Calculated properties

When an O atom (bonded to 1 Ga and 2 Zn; to 1 Ga and 3 Zn without the defect; 2.24 Å from the defect) at interstitial H (charge -1; as a hydroxyl; nearest metals Zn at 2.4 Å, Zn at 2.4 Å, Ga at 2.5 Å, In at 2.9 Å and Ga at 2.9 Å) in low-density amorphous InGaZnO4 (5.53 g/cm³) is calculated with HSE06 on r2SCAN geometries (remark: such values missed their lab check; a learned potential made the glass; metals trap two of the electrons, and in HSE06 such forms are almost never as stable as charge +1; includes a lasting rearrangement of the glass), the NQCC C_Q for ¹⁷O is 3.93 MHz.

We ran r2SCAN on an O atom (bonded to 3 Ga; 3.54 Å from the defect) at interstitial H (charge +1; as a hydroxyl; nearest metals Ga at 2.4 Å, Zn at 2.5 Å, Ga at 2.9 Å, In at 3.0 Å and In at 3.0 Å) in amorphous 1:3:2 indium-gallium-zinc oxide (remark: such values missed their lab check; a learned potential made the glass) and found that its NQCC C_Q for ¹⁷O is 5.51 MHz and its quadrupolar asymmetry is 0.15.

When an O atom (bonded to 3 In and 1 Ga; 3.88 Å from the defect) at interstitial H (charge +1; as a hydroxyl; nearest metals Ga at 2.5 Å, In at 2.6 Å, In at 2.6 Å, Zn at 2.8 Å and In at 2.9 Å) in amorphous 2:1:1 indium-gallium-zinc oxide is calculated with HSE06 on r2SCAN geometries (remark: such values missed their lab check; a learned potential made the glass), the NQCC C_Q for ¹⁷O is 2.95 MHz.

When an O atom (bonded to 3 In and 1 Ga at 1.93 to 2.35 Å) (the lower in coupling of 2 such) in amorphous 3:1:1 indium-gallium-zinc oxide (pristine structure from quench run 2) is calculated with r2SCAN with semicore states (remark: such values missed their lab check; a learned potential made the glass), the NQCC C_Q for ¹⁷O is -3.18 MHz.